First-principles data

Compound & Symmetry & System & Functional & Figure of merit zT at 600 K and optimal electron doping, with κl scaled from its 300 K value \\
\hline
YCuTe2 & P2/m & - & derived from AMSET without the carriers' screening of phonons (r²SCAN's bands fitted to HSE06's, with spin-orbit coupling), and from the phonons' Boltzmann equation (r²SCAN+rVV10) & 0.291 \\
trigonal HfH2S & P-3m1 & temperature: 300 & derived from AMSET without the carriers' screening of phonons (r²SCAN's bands fitted to HSE06's, with spin-orbit coupling), and from the phonons' Boltzmann equation (r²SCAN+rVV10) & 0.118 \\
orthorhombic Mg2HgS3 & Fdd2 & - & derived from AMSET without the carriers' screening of phonons (r²SCAN's bands fitted to HSE06's, with spin-orbit coupling), and from the phonons' Boltzmann equation (r²SCAN+rVV10) & 0.183 \\
Sb2S3 & Pnma & - & derived from AMSET without the carriers' screening of phonons (r²SCAN's bands fitted to HSE06's, with spin-orbit coupling), and from the phonons' Boltzmann equation (r²SCAN+rVV10) & 0.475 \\
trigonal ZnHfN2 & P3m1 & - & derived from AMSET without the carriers' screening of phonons (r²SCAN's bands fitted to HSE06's, with spin-orbit coupling), and from the phonons' Boltzmann equation (r²SCAN) & 0.316 \\
CuAu-ordered CuGaS2 & - & - & derived from AMSET without the carriers' screening of phonons (r²SCAN's bands fitted to HSE06's, with spin-orbit coupling), and from the phonons' Boltzmann equation (r²SCAN) & 0.063 \\
tetragonal Cd5Ga2Se8 & I-4m2 & - & derived from AMSET without the carriers' screening of phonons (r²SCAN's bands fitted to HSE06's, with spin-orbit coupling), and from the phonons' Boltzmann equation (r²SCAN+rVV10) & 0.129 \\
Li2SiSe3 & Cc & - & derived from AMSET without the carriers' screening of phonons (r²SCAN's bands fitted to HSE06's, with spin-orbit coupling), and from the phonons' Boltzmann equation (r²SCAN+rVV10) & 0.186 \\